{"formula": "MnNi3O4", "sg": "P2/m", "case": "+2% biaxial strain in the (001) plane, other dimensions held", "xc": "PBEsol", "mean distance to the nearest neighbour [Å]": 2.081, "shortest distance from O to its first shell of neighbours [Å]": 2.081, "longest distance from O to its first shell of neighbours [Å]": 2.153}
{"formula": "zinc-blende ZnSe", "sg": "F-43m", "xc": "PBEsol", "density [g/cm³]": 5.340, "mean distance to the nearest neighbour [Å]": 2.443, "lattice constant a [Å]": 5.642, "mean distance from the Se site to its 4 nearest neighbours [Å]": 2.443, "observed": "density = 5.27 g/cm³ (Irtran 4), a = 5.67 Å (298 K)"}
{"formula": "VNbN2", "sg": "Pmm2", "xc": "PET-OMAD-S (machine-learned potential)", "lowest optical phonon at the zone centre (negative if imaginary) [cm⁻¹]": 252.8}
{"formula": "HfSi5N8", "sg": "I-4", "xc": "PBE", "mean electron effective mass [m_e]": 0.46}
{"formula": "ZrCoBi", "sg": "F-43m", "case": "-1.5% uniaxial strain along [110]", "xc": "PBEsol", "energy relative to the unstrained cell [meV/atom]": 2.259, "uniaxial stress, positive in tension [GPa]": -2.476}
{"formula": "MoWNi", "sg": "P3m1", "case": "on the lattice of MoCoNi", "xc": "LDA", "density of states within about 0.2 eV of the Fermi level [states/eV per atom]": 0.837, "mean Fermi velocity [10⁵ m/s]": 4.217}
{"formula": "Mn2AlAs3", "sg": "P-6m2", "xc": "PET-OMat-S (machine-learned potential)", "remark": "without LO-TO splitting", "highest zone-center phonon frequency [cm-1]": 276}
{"formula": "GeSi4C5", "sg": "R3m", "xc": "r²SCAN", "computed band gap [eV]": 0.00}
{"formula": "W4GeSi7", "sg": "Pm", "case": "-0.8% biaxial strain in the (001) plane", "xc": "MACE-MPA-0 (machine-learned potential)", "energy relative to the unstrained cell [meV/atom]": 3.534, "mean in-plane stress, positive in tension [GPa]": -5.235}
{"formula": "Mg2CdZnTe4", "sg": "P3m1", "xc": "PBEsol", "elastic Debye temperature [K]": 177.5}
{"formula": "BeCdNF", "sg": "P3m1", "case": "at 5 GPa", "xc": "PBEsol", "density of states within about 0.2 eV of the Fermi level [states/eV per atom]": 0.210, "mean Fermi velocity [10⁵ m/s]": 1.975}
{"formula": "Ru11Ni", "sg": "Pmm2", "xc": "SevenNet-l3i5 (machine-learned potential)", "formation energy [eV/atom]": 0.04}